CaIn2F8 [C2/m]; r2SCAN; avg. Bader vol. (Ca) 12.4 Å3; avg. Bader vol. (In) 10.9 Å3; avg. Bader vol. (F) 15.6 Å3
tetragonal Ge2MgRhSr [I-4m2]; r2SCAN; volume-specific absorption cross-section σ_abs/V of a small sphere in H₂O (400–700 nm) 18 μm²/μm³; volume-specific absorption cross-section σ_abs/V of a small sphere in H₂O (700–1350 nm) 11 μm²/μm³
monoclinic As2BaPt2 [C2/m]; r2SCAN; plasma energy 0.47 eV; r.m.s. Fermi speed 2.24 ×10⁵ m/s; λ × ρ0 573 ×10⁻¹⁶ Ω m²; ħω_p,min 0.32 eV; maximum plasma frequency 0.64 eV; ρλ product along the best axis 329 ×10⁻¹⁶ Ω m²
tetragonal Au2BaSbSn [I-4m2]; r2SCAN+rVV10; density of states at the Fermi energy including spin-orbit interaction 0.37 per eV per atom
tetragonal Fe5NiRh2 [I4/mmm]; r2SCAN; free-carrier plasma energy without interband screening 4.91 eV; minimum unscreened ħω_p over polarizations 4.83 eV; percentage of solar radiation absorbed by an opaque slab 38 %; daylight transmittance of a 10 nm film 19 %; spectral extent of optical hyperbolicity 0.00 eV; average interband contribution to Im(ε) in the 800–2500 nm range 37
monoclinic Cl8K2NpSr [P2/m]; HSE06; calculated bandgap energy 2.35 eV
monoclinic AlFe3Mn [P21/c]; r2SCAN; Vzz at the Mn nucleus -2.28 ×10²¹ V/m²; Mn quadrupolar asymmetry parameter ηQ 0.38; unsigned quadrupole coupling constant (QCC) of Mn 18.2 MHz; highest-frequency Mn NQR line 5.32 MHz; Vzz at the Al nucleus 0.92 ×10²¹ V/m²; Al quadrupolar asymmetry parameter ηQ 0.43
tetragonal Ru3Ta2 [I4/mmm]; r2SCAN; avg. Bader vol. (Ta) 12.7 Å3; avg. Bader vol. (Ru) 17.6 Å3
orthorhombic Cl2NPu2S [Pmc21]; r2SCAN+rVV10; ΔE_hull 95 meV per atom; cohesive energy 5.04 eV/atom; theoretical density 7.42 g/cm^3; DFT+SOC formation energy -2.052 eV/atom
tetragonal PtRhSc2 [P4/mmm]; r2SCAN; product of resistivity and electron mean free path along the least favourable axis 11.9 ×10⁻¹⁶ Ω m²
triclinic Gd2MoO12Se3 [P-1]; r2SCAN; 4p-projected electron count per Se site in the occupied bands 2.1; barycentre of the filled part of the Se 4p band referenced to the valence band edge Ev -4.77 eV; 2p-projected electron count per O site in the occupied bands 4.8; barycentre of the filled part of the O 2p band referenced to the valence band edge Ev -2.66 eV
CoAuF5 [C2/c]; r2SCAN+U; hole eff. mass (5° from c) 5.1 m_0; hole effective mass at 5° from the normal to the bc plane 30 m_0; hole effective mass along [010] 42 m_0